Simulation summary

Task: estimate the r²SCAN ΔSCF on r²SCAN+rVV10 geometries result for a Hf atom (bonded to 4 Br, and to O of the surface) of intact adsorbed HfBr4 on TiN(111) covered by 2/3 ML O + 1/3 ML OH, both on the N sites that continue the bulk lattice (adsorbed at an areal density of 1.08/nm²) (remark: its lab check passed, but had no case like this; an idealized termination; its calibration, in a metal, may not carry over; less sure for a transition metal in a compound).
Answer: Hf 4f7/2 BE (vs. EF, one-point calibration to experiment) 16.84 eV

Q: What does r²SCAN+rVV10 on rescaled rev-vdW-DF2 geometries give for P_Mo defect 1.7 Å beneath the Si-terminated hexagonal MoSi2(10-11) surface (P moves off-site on relaxation) (remark: the same calculation in rev-vdW-DF2 missed its lab check on pure metals; metastable, as the impurity lies lower away from the site)?
A: The P-on-Mo defect formation energy E_f (chemical potentials: gas-phase PH3 − 3/2 H2 for P, elemental solid for Mo) is 1.78 eV and the segregation energy E_seg with respect to the same type of site at a depth of 4.6 Å (negative if this site is favoured) is -2.78 eV.

Q: What does PBEsol on r²SCAN geometries give for diffusion of interstitial tungsten in Mo2C (Pbcn, no. 60) (a < c < b) (remark: not checked against measurements)?
A: The energy of the true interstitial relative to the lowest-energy configuration, in which it occupies a host site is 0.30 eV.

Task: estimate the HSE06 hybrid DFT result for N_O in amorphous In-Ga-Zn-O (In:Ga:Zn = 1:1:2) (O site with initial bond lengths O–Zn 1.94 and 2.00 Å, O–In 2.12 Å, O–Ga 2.14 Å, Fermi level at the CBM, chemical potentials from ½N2 and ½O2) (remark: a learned potential made the glass; not checked against measurements, and a related check on crystals missed; a single hole may be bound too weakly; one site in one model).
Answer: formation energy at charge 0 4.72 eV

Q: What does DD-r²SCAN give for B on Si's site next to interstitial C in diamond cubic Si (Fd-3m) (in its lowest form at each charge)?
A: The lowest eigenvalue of the elastic dipole tensor in charge state +1, with the Fermi level at the VBM (positive for lattice expansion) is -7.7 eV, the middle eigenvalue of the elastic dipole tensor, charge state +1, EF at the valence band maximum (positive for lattice expansion) is -7.7 eV and the most positive principal value of the elastic dipole tensor for charge state +1, Fermi level pinned at the VBM (positive for an expansive defect) is 8.8 eV.

Task: estimate the LC-ωPBE-D3(BJ)/SMD//B3LYP-D4 result for the aqueous oxidation of the Ga-As bond of Ga(OH)2(H2O)-AsH2 (a cluster model of GaAs) by H2O2 (no further explicit waters, etchant at 1 mol/L, multistep oxidation) (remark: this method missed its lab check; the change with temperature is unreliable; B3LYP-D4 and ωB97M-V disagree, so the saddle may be misplaced; the metal has fewer neighbors than in many solids, so may react far more easily than its film; the metal may hold too few waters; ωB97M-V's barriers on metals are below measured ones).
Answer: log10 of the Eyring rate constant per bond (s⁻¹) at 80 °C and 1 M etchant -10.0

Task: estimate the scalar-relativistic LDA result for an isolated pair of neutral Na and Ba atoms (lowest electronic state found, relative to the separate atoms) (remark: not checked against measurements).
Answer: energy relative to the separated atoms at R = 0.2 Å 10659.9 eV, energy relative to the separated atoms at R = 0.25 Å 6566.7 eV, energy relative to the separated atoms at R = 0.3 Å 4362.8 eV, energy relative to the separated atoms at R = 0.35 Å 3022.7 eV, energy relative to the separated atoms at R = 0.4 Å 2131.8 eV and energy relative to the separated atoms at R = 0.45 Å 1540.4 eV

Q: What does rev-vdW-DF2 give for the Ru_Ni defect 0.5 Å beneath the Ni/Si-terminated (111) surface of NiSi (indices refer to a cell with b < a < c)?
A: The vertical offset of Ru above the highest atoms of the clean substrate is -0.37 Å, the shift of Ru from its lattice site is 0.16 Å, the d_min(Ru–Si) is 2.31 Å, the d_min(Ru–Ni) is 2.70 Å, the Bader charge on Ru is -0.86 e and the largest shift in a host atom's position is 0.15 Å.

Q: What does RPBE//rev-vdW-DF2 give for the elementary step CH3C(CH3)OH* + * → CH3C(CH3)O* + H* on Ir(111)?
A: The energy barrier for the surface reaction from the adsorbed initial state is 0.77 eV.

Task: estimate the r²SCAN-D4//ωB97X-D3(BJ) result for gaseous BMe2(NEtMe) (name: (ethylmethylamino)dimethylborane) (remark: this method's mean absolute error is over its lab check's limit).
Answer: vertical IP 8.55 eV

Task: estimate the PBE0-D3(BJ) result for the gas-phase reaction AlMe2(NHiPr) → AlHMe2 + HN=CMe2 (remark: not checked against measurements).
Answer: reaction enthalpy change, ΔH_rxn (298 K) 179.9 kJ/mol and reaction entropy at 298 K and 1 bar 173 J/(mol K)

Q: What does r2SCAN meta-GGA give for an O atom (bonded to 1 In and 2 Zn; 1.71 Å from the defect) at interstitial H (charge +1; as a hydroxyl; nearest metals Zn at 2.3 Å, Ga at 2.4 Å, Zn at 2.4 Å, In at 2.6 Å and Zn at 2.7 Å) in a-InGaZnO4 (cooling rate 3 K/ps) (remark: such values missed their lab check; a learned potential made the glass)?
A: The ¹⁷O QCC (C_Q) is 4.51 MHz and the asymmetry ηQ of the quadrupole coupling tensor is 0.04.

Task: estimate the PBE0-D3(BJ)//ωB97X-D3(BJ) result for ion-pair production in the gas phase (e + HO2 → O2⁺ + H⁻ + e) (parent molecule: hydroperoxyl radical) (remark: not checked against measurements).
Answer: reaction threshold energy from thermochemistry at 0 K 13.73 eV

Q: What does RPBE at r²SCAN's lattice give for a pair made of titanium replacing silicon and a hydrogen interstitial defect in β-Si3N4 (charge -1, Cs symmetry, local vibrational mode: the 2nd highest of 8)?
A: The harmonic vibrational wavenumber is 1614 cm-1.

Q: What does scalar-relativistic r²SCAN give for an isolated system of one neutral carbon atom and one neutral hafnium atom (lowest electronic state found, classical scattering, repulsive part of the potential, vs. center-of-mass energy) (remark: not checked against measurements)?
A: The transport cross section at 100 eV is 2.55 Å², the transport cross section at 300 eV is 1.55 Å², the transport cross section at 1000 eV is 0.773 Å² and the transport cross section at 3000 eV is 0.362 Å².

Task: estimate the HSE06 ΔSCF on r²SCAN+rVV10 geometries result for an F atom (bonded to C; one of 2 alike) of intact adsorbed CHF3 on non-crystalline HfO2 carrying 6.7 OH per nm² of surface (adsorbed at an areal density of 0.84/nm²) (remark: its lab check passed, but had no case like this; one small patch, and a learned potential made the glass).
Answer: EB(F 1s) (adsorbate-free surface E_vac = 0, calibrated to one experimental line) 693.38 eV

Q: What does a collision-limit estimate on r²SCAN-D4//PBE0-D3(BJ) give for the gas-phase reaction As(SH)3 → As(SH)2 + SH (remark: not checked against measurements)?
A: The upper limit of log10 k∞ (k∞ in s⁻¹) at 200 °C is -7.6, the upper limit of log10 k∞ (k∞ in s⁻¹) at 300 °C is -3.1 and the upper limit of log10 k∞ (k∞ in s⁻¹) at 400 °C is 0.0.

Q: What does r²SCAN+rVV10 give for wz-AlN:Sr,Zr with 4.17% Sr and 4.17% Zr as percentages of all cation sites (fully relaxed, single Al44Sr2Zr2N48 SQS, single domain)?
A: The clamped-ion term e33^(0) is -0.47 C m⁻², the internal-relaxation part of the piezoelectric stress coefficient e33 is 2.15 C m⁻² and the clamped-ion elastic constant C33 is 436 GPa.

Task: estimate the PBEsol + a Boltzmann size-effect model result for LuCd2 (P6/mmm) (averaged over orientations, single crystal with fully diffuse surfaces) (remark: not checked against measurements; its bulk resistivity comes from a calculation that missed its lab check; the phonons aren't converged; the lattice has imaginary phonons at 295 K in one or more functionals).
Answer: thin-film resistivity at 295 K and 5 nm thickness 27.6 μΩ·cm, thin-film resistivity at 295 K and 10 nm thickness 21.8 μΩ·cm, thin-film resistivity at 295 K and 20 nm thickness 18.9 μΩ·cm and thin-film resistivity at 295 K and 50 nm thickness 17.2 μΩ·cm

Task: estimate the B3LYP-D4/C-PCM result for the second transition structure in the reaction where the OH⁻ anion cleaves the Si–N bond of Si(NH2)(OH)2–N(SiH3)2 (a molecular model of silicon nitride) in water (3 further explicit waters, etchant at 1 mol/L, associative path; at this point: H transfer).
Answer: d(Si–N) for the bond to the leaving group 1.781 Å and unsigned wavenumber of the imaginary mode 930 cm-1

Q: What does PBE0-D3(BJ)/SMD//B3LYP-D4 give for Si–C bond cleavage in Si(OH)3-CH2SiH3 (SiC or SiCO cluster model) via acid hydrolysis with H3O⁺ in water (2 additional explicit water molecules, 1 M etchant, dissociative pathway) (remark: this method missed its lab check; no saddle was found, so a constrained structure stands in for it; probably too high, as the hydronium must stay beside the bond)?
A: The Gibbs energy of the second transition state relative to the separated reactants (Si-C breaks, 25 °C) is 132.5 kJ/mol.

Q: What does transition-state theory on optB88-vdW//r²SCAN+rVV10 give for the reaction toluidine → C7H8N* + H* (by N-H scission; toluidine = p-toluidine) on bare Cu(111) (0.88 nm² cell, gas at 10 Pa) (remark: r2SCAN+rVV10 missed its lab check on sticking probabilities; assumes that the H is carried off)?
A: The log10 of the net rate per site in s⁻¹ at 150 °C, ignoring competing reactions is -5.6, the log10 of the net rate per site in s⁻¹ at 250 °C, ignoring competing reactions is -4.8, the log10 of the net rate per site in s⁻¹ at 350 °C, ignoring competing reactions is -4.2 and the log10 of the net rate per site in s⁻¹ at 450 °C, ignoring competing reactions is -3.7.

Q: What does B3LYP-D4/C-PCM give for the intermediate in the aqueous cleavage of the Si-N bond of Si(NHSiH3)2(OH)-NHSiH3 (a cluster model of silicon nitride) by two HF (3 further explicit waters, etchant at 1 mol/L, its parts already together, associative path; at this point: adduct)?
A: The d(Si–N) for the bond to the leaving group is 2.090 Å, the d(Si–F) of the new bond is 1.711 Å and the angle between the newly bound group and the leaving group at the reaction center is 179 deg.

Task: estimate the r²SCAN+rVV10 result for the band of the symmetric Ru-N stretch of NH2 bonded to two Ru (mixed with the skeletal bend at Ru bonded to N and 9 Ru; one mode per cell) at the reacting site after the step NH3 → NH2* + H* (NH3 dissociates at a bond to H) on clean Ru(0001) surface (cell covering 1.0 square nanometres) (remark: the product may have lower forms).
Answer: average length of the stretching bonds 2.104 Å, axial component of the bond's Cartesian interatomic force constant 7.4 eV/Å² and weight of the assigned motion in the band 67 %

Task: estimate the r2SCAN meta-GGA result for F replacing O in the W(110) / a-Al2O3 / W(110) stack with 6.2 O atoms per nm² in excess (site coordinated to 1 Al and 3 W, 1.8 Å from the electrode's surface plane at interface 1, 8.8×10¹³ cm⁻²) (remark: one site in one model; the defect moves or rebonds away from this site).
Answer: number of electrons donated to the metal gate by the defect, Bader partitioning 0.47, distance from the F atom to its nearest bonded neighbour, Al 1.81 Å and qB(F), the net Bader charge -0.86 e

Task: estimate the RPBE on r²SCAN+rVV10 geometries result for Pb single atom + V_S(top) in free-standing 1H-MoS2 monolayer (remark: the same calculation in r2SCAN+rVV10 missed its lab check).
Answer: E_sheet + E_free atom − E_sheet+atom at the most stable site 2.41 eV, energy at the top of the pass-through barrier, relative to the atom far from the sheet 5.32 eV, most favorable site energy, adatom on the perfect sheet as reference -1.81 eV and energy at the top of the pass-through path measured from the adatom state on the pristine monolayer 5.91 eV

Task: estimate the a collision-limit estimate on ωB97M(2)//PBE0-D3(BJ) result for the gas-phase reaction [SiMe2]2 → 2 SiMe2 (remark: not checked against measurements).
Answer: upper limit of log10 k∞ (k∞ in s⁻¹) at 200 °C -4.2, upper limit of log10 k∞ (k∞ in s⁻¹) at 300 °C -0.1 and upper limit of log10 k∞ (k∞ in s⁻¹) at 400 °C 2.8

Q: What does r²SCAN + T-matrix and Boltzmann transport give for Sb on C's site in 4H-SiC (P63mc) (4H polytype, hexagonal (h) C site, charge +1, no free-carrier scattering, 1e20 defects/cm³) (remark: this method missed its lab check on dopants that give free carriers)?
A: The average phonon-defect scattering rate at 2 THz due to the mass difference only is 1.4 ns⁻¹, the average phonon-defect scattering rate at 3 THz due to the mass difference only is 12 ns⁻¹, the average phonon-defect scattering rate at 4 THz due to the mass difference only is 88 ns⁻¹, the average phonon-defect scattering rate at 6 THz due to the mass difference only is 300 ns⁻¹, the average phonon-defect scattering rate at 8 THz due to the mass difference only is 78 ns⁻¹ and the average phonon-defect scattering rate at 12 THz due to the mass difference only is 76 ns⁻¹.

Task: estimate the LC-ωPBE-D3(BJ)/SMD//B3LYP-D4 result for Al–O bond cleavage in the aluminum silicate cluster model Al(OH)2(H2O)–OSi(OH)3 by aqueous H2O2 with the reagent's O–O bond left intact (3 added explicit waters, c(etchant) = 1 mol/L, via initial addition of the new group to the metal) (remark: this method missed its lab check; includes the metal's uptake of water; the metal may hold too few waters; forms with a further bridge, which can be much lower, were left out).
Answer: free energy of intermediate 3 with respect to the isolated reactants at 25 °C (bond not yet cleaved, metal bearing a new group other than water) 34.0 kJ/mol, G(TS4) − G(separated reactants) for Al-O cleavage at 25 °C 55.0 kJ/mol and ΔG(separated reactants → product complex) at 25 °C 24.1 kJ/mol

Q: What does optB88-vdW//r²SCAN+rVV10 give for the reaction O-H* + Ru(EtCp)2 → O-Ru(EtCp)* + EtCpH (Ru(EtCp)2 = bis(ethylcyclopentadienyl)ruthenium) at a full inhibitor layer of butyl(dimethylamino)dimethylsilane (bound by SiMe2(nBu)(NMe2) + H* → SiC6H15* + C2H7N; 2.1 per nm²), less one molecule per cell, on non-crystalline SiO2 with 4.1 surface OH groups per square nanometer (cell footprint 1.45 nm²) (remark: not checked against measurements; one patch of a glass that a learned potential made; the separated products may be too high; the slab has a lower form)?
A: The reaction energy to the fully separated products, referenced to the separated reactants is 1.52 eV.

Q: What does DFT-LDA give for anatase-type TiO2 containing 1 interstitial H and 1 Ti-site In for every 8 formula units (stress-free Cm phase, most stable arrangement tested, ideal anatase frame with a ≤ b) (remark: not checked against measurements; includes local shifts around the defects)?
A: The average polar shift of Ti in the a direction is 0.017 Å, the polar displacement parallel to b averaged over titanium sites is 0.000 Å, the average polar displacement of Ti along c is 0.008 Å and the point-charge polarization with formal ionic charges is 0.1 μC/cm2.

Task: estimate the rev-vdW-DF2 result for SiH3Cl* → SiH3* + Cl* on the Si-terminated CoSi2(111) surface (remark: this method missed its lab check).
Answer: energy barrier for the surface reaction from the adsorbed initial state 0.76 eV and transition-state energy relative to the gas-phase reactant 0.46 eV